Simulation summary

Formula; System; Method; Remark; Initial-state contribution to the O 1s binding energy shift from the average over O atoms in the defect-free film [eV]; Initial-state ΔBE(O 1s) vs. the same atom without the defect [eV]
amorphous In-Ga-Zn oxide (In:Ga:Zn = 3:1:2); "O atom (bonded to 2 In and 2 Zn; 3.78 Å from the defect) at an O vacancy with one H 2.1 Å away (charge -1; as H on metal; the missing O was bonded to 3 In; the metals nearest to the vacant site are In at 1.8 Å, In at 2.1 Å, In at 2.5 Å, In at 3.7 Å and In at 3.7 Å)"; r²SCAN; "not checked against measurements; a learned potential made the glass; the structure isn't a minimum in HSE06; it may ionize in a larger cell; metals trap two of the electrons, and in HSE06 such forms are almost never as stable as charge +1; without the cell's charged background, about 0.2 eV higher per unit of positive charge; with the core hole its sign may differ"; -0.10; -0.07
amorphous mixed oxide of indium, gallium and zinc in the atomic proportions 2:3:1; "O atom (bonded to 1 In, 2 Ga and 1 Zn; 3.41 Å from the defect) at interstitial H (charge +1; as a hydroxyl; nearest metals Zn at 2.5 Å, In at 2.7 Å, Zn at 2.7 Å, In at 2.8 Å and Ga at 3.1 Å)"; r²SCAN; "not checked against measurements; a learned potential made the glass; includes a lasting rearrangement of the glass; without the cell's charged background, about 0.2 eV higher per unit of positive charge; with the core hole its sign may differ"; -0.55; 0.08
amorphous indium-gallium oxide (1:5 In:Ga); "O atom (bonded to 1 In and 2 Ga; to 2 In and 2 Ga without the defect; 3.29 Å from the defect) at interstitial H (charge -1; as a hydroxyl; nearest metals Ga at 2.3 Å, Ga at 2.7 Å, Ga at 2.7 Å, Ga at 2.7 Å and In at 2.8 Å)"; r²SCAN; "not checked against measurements; a learned potential made the glass; metals trap two of the electrons, and in HSE06 such forms are almost never as stable as charge +1; includes a lasting rearrangement of the glass; without the cell's charged background, about 0.2 eV higher per unit of positive charge; with the core hole its sign may differ"; -0.67; -0.38
amorphous In-Ga-Zn oxide (In:Ga:Zn = 2:1:1); "O atom (bonded to 2 Ga; to 1 In and 2 Ga without the defect; 2.58 Å from the defect) at an O vacancy with one H 3.7 Å away (charge -1; as H on metal; the missing O was bonded to 1 In, 1 Ga and 1 Zn; the metals nearest to the vacant site are In at 2.2 Å, In at 2.6 Å, Ga at 3.3 Å, Zn at 3.6 Å and Ga at 3.8 Å)"; r²SCAN; "not checked against measurements; a learned potential made the glass; it may ionize in a larger cell; metals trap two of the electrons, and in HSE06 such forms are almost never as stable as charge +1; includes a lasting rearrangement of the glass; without the cell's charged background, about 0.2 eV higher per unit of positive charge; with the core hole its sign may differ"; -0.90; -0.77
amorphous In-Ga oxide (In:Ga = 1:1); "O atom (bonded to 3 In and 1 Ga; 2.78 Å from the defect) at an O vacancy holding two H (charge 0; as two H on metals; the missing O was bonded to 2 In and 1 Ga; nearest metals Ga at 1.7 Å, In at 2.2 Å, In at 2.2 Å, In at 3.6 Å and Ga at 3.7 Å)"; r²SCAN; "not checked against measurements; a learned potential made the glass; with the core hole its sign may differ"; 0.56; 0.00
amorphous indium-zinc oxide (2:1 In:Zn); "O atom (bonded to 3 In and 1 Zn; 3.34 Å from the defect) at interstitial H (charge -1; as a hydroxyl; nearest metals In at 2.6 Å, In at 2.8 Å, In at 2.8 Å, In at 2.8 Å and In at 3.2 Å)"; r²SCAN; "not checked against measurements; a learned potential made the glass; it may ionize in a larger cell; metals trap two of the electrons, and in HSE06 such forms are almost never as stable as charge +1; includes a lasting rearrangement of the glass; without the cell's charged background, about 0.2 eV higher per unit of positive charge; with the core hole its sign may differ"; 0.27; 0.01
amorphous indium-gallium oxide (3:1 In:Ga); "O atom (bonded to 2 In and 1 Ga; 3.35 Å from the defect) at an O vacancy (charge 0; the missing O was bonded to 3 In and 1 Ga; nearest metals In at 1.7 Å, In at 2.0 Å, Ga at 2.4 Å, In at 2.7 Å and In at 3.6 Å)"; r²SCAN; "not checked against measurements; a learned potential made the glass; with the core hole its sign may differ"; -0.25; -0.08
amorphous gallium-zinc oxide (2:1 Ga:Zn); "O atom (bonded to 2 Ga and 2 Zn; 2.86 Å from the defect) at interstitial H (charge -1; as H on metal; nearest metals Ga at 1.5 Å, Zn at 2.4 Å, Ga at 2.5 Å, Ga at 2.9 Å and Ga at 3.3 Å)"; r²SCAN; "not checked against measurements; a learned potential made the glass; usually not the lowest form at this charge; without the cell's charged background, about 0.2 eV higher per unit of positive charge; with the core hole its sign may differ"; -0.26; -0.12
amorphous mixed oxide of indium, gallium and zinc in the atomic proportions 2:1:3; "O atom (of a hydroxyl; neighbours Zn at 2.01 Å (which has 5 O), Zn at 2.01 Å (4 O), Zn at 2.02 Å (4 O); H at 0.971 Å; 0.97 Å from the defect) at interstitial H (charge +1; as a hydroxyl; nearest metals Zn at 2.2 Å, Zn at 2.4 Å, Zn at 2.4 Å, Zn at 2.5 Å and Zn at 3.2 Å)"; r²SCAN; "not checked against measurements; a learned potential made the glass; includes a lasting rearrangement of the glass; without the cell's charged background, about 0.2 eV higher per unit of positive charge; with the core hole its sign may differ"; 0.67; 1.19
amorphous In-Ga-Zn oxide (In:Ga:Zn = 10:1:1); "O atom (bonded to 3 In and 1 Zn; 2.88 Å from the defect) at an O vacancy (charge 0; the missing O was bonded to 3 In and 1 Ga; nearest metals Ga at 1.5 Å, In at 2.2 Å, In at 2.2 Å, In at 2.8 Å and In at 3.6 Å)"; r²SCAN; "not checked against measurements; a learned potential made the glass; the structure isn't a minimum in HSE06; includes a lasting rearrangement of the glass; with the core hole its sign may differ"; 0.41; -0.05
amorphous gallium-zinc oxide (1:1 Ga:Zn); "O atom (bonded to 1 Ga and 2 Zn; 3.32 Å from the defect) at interstitial H (charge -1; as a hydroxyl; nearest metals Zn at 2.2 Å, Zn at 2.3 Å, Zn at 2.4 Å, Zn at 2.5 Å and Zn at 2.8 Å)"; r²SCAN; "not checked against measurements; a learned potential made the glass; metals trap two of the electrons; includes a lasting rearrangement of the glass; without the cell's charged background, about 0.2 eV higher per unit of positive charge; with the core hole its sign may differ"; -0.37; 0.01
amorphous mixed oxide of indium, gallium and zinc in the atomic proportions 1:4:1; "O atom (neighbours Ga at 1.85 Å (which has 4 O), Ga at 1.92 Å (4 O), Ga at 2.06 Å (4 O); 2.32 Å from the defect) at an O vacancy holding one H (charge +1; as H on metal; the missing O was bonded to 3 Ga and 1 Zn; nearest metals Ga at 1.8 Å, Ga at 2.0 Å, Ga at 2.4 Å, Zn at 2.6 Å and Ga at 3.6 Å)"; r²SCAN; "not checked against measurements; a learned potential made the glass; without the cell's charged background, about 0.2 eV higher per unit of positive charge; with the core hole its sign may differ"; 0.70; 0.84
amorphous In-Ga-Zn oxide (In:Ga:Zn = 1:3:6); "O atom (bonded to 1 In, 1 Ga and 1 Zn; 3.11 Å from the defect) at an O vacancy holding two H (charge 0; as two H on metals; the missing O was bonded to 4 Zn; nearest metals Zn at 1.8 Å, Zn at 2.1 Å, Zn at 2.4 Å, Zn at 2.8 Å and Ga at 3.4 Å)"; r²SCAN; "not checked against measurements; a learned potential made the glass; with the core hole its sign may differ"; -0.36; 0.01
amorphous Ga-Zn oxide (Ga:Zn = 5:1); "O atom (bonded to 3 Ga; 2.90 Å from the defect) at interstitial H (charge -1; as a hydroxyl; nearest metals Ga at 2.4 Å, Ga at 2.5 Å, Ga at 2.6 Å, Ga at 2.6 Å and Ga at 2.9 Å)"; r²SCAN; "not checked against measurements; a learned potential made the glass; metals trap two of the electrons; includes a lasting rearrangement of the glass; without the cell's charged background, about 0.2 eV higher per unit of positive charge; with the core hole its sign may differ"; -0.01; 0.12
amorphous mixed oxide of indium, gallium and zinc in the atomic proportions 1:3:2; "O atom (bonded to 1 In, 2 Ga and 1 Zn; 2.69 Å from the defect) at an O vacancy holding two H (charge +2; as one H on metal and a hydroxyl; the missing O was bonded to 1 Ga and 3 Zn; nearest metals Zn at 1.8 Å, Zn at 1.9 Å, Ga at 2.2 Å, Zn at 2.9 Å and Ga at 3.3 Å)"; r²SCAN; "not checked against measurements; a learned potential made the glass; without the cell's charged background, about 0.2 eV higher per unit of positive charge; with the core hole its sign may differ"; 0.02; 0.34
amorphous indium-zinc oxide (5:1 In:Zn); "O atom (bonded to 4 In; 2.94 Å from the defect) at interstitial H (charge +1; as a hydroxyl; nearest metals Zn at 2.5 Å, In at 2.6 Å, In at 2.7 Å, In at 2.9 Å and In at 3.1 Å)"; r²SCAN; "not checked against measurements; a learned potential made the glass; without the cell's charged background, about 0.2 eV higher per unit of positive charge; with the core hole its sign may differ"; 0.06; 0.08